{"compound": "HfSiO4", "space_group": "I41/amd", "system": "Ti on Hf's site next to interstitial H, charge 0, spin 1/2, about C1 symmetry, nucleus: Ti with 8 O at 2.03 to 2.33 Å, part of the defect and with the most spin", "method": "hybrid DFT (HSE06)", "remark": "transition-metal guests' couplings missed their lab check; much of the isotropic part may be the PAW potential's error; the orbital term is left out, and may be large", "principal titanium-47 hyperfine parameter closest to zero [MHz]": 27.0, "principal titanium-47 hyperfine parameter of intermediate magnitude [MHz]": 29.8, "largest-magnitude principal value of the ⁴⁷Ti hyperfine tensor [MHz]": 84.6, "core-polarization contribution to the ⁴⁷Ti isotropic hyperfine coupling [MHz]": 64.1}
{"compound": "antiferrodistortive strontium titanate", "system": "Mo atom occupying a Ti lattice site (MoTi), charge +1, spin 1/2, about C1 symmetry, nucleus: Ti with 6 O at 1.89 to 2.02 Å, 3.92 Å from the atom with the most spin", "method": "hybrid DFT (HSE06)", "remark": "hardly checked against measurements for such a metal; some of the distortion may be the host's own", "principal titanium-47 hyperfine parameter closest to zero [MHz]": 1.24, "principal titanium-47 hyperfine parameter of intermediate magnitude [MHz]": 1.30, "largest-magnitude principal value of the ⁴⁷Ti hyperfine tensor [MHz]": 2.42, "core-polarization contribution to the ⁴⁷Ti isotropic hyperfine coupling [MHz]": 1.28}